Simulation summary

Within HSE06, a (101)-oriented Au8Al surface (I4/mmm) (3.6 Å thick) (remark: doubtful: it includes the strain energy of another functional's geometry) is found to have a surface energy σ of 1.00 J/m^2. a (100)-oriented ordered CdS0.8Te0.2 surface (I-4m2) (6.3 Å thick) was studied in HSE06, where its surface energy σ equals 0.37 J/m^2.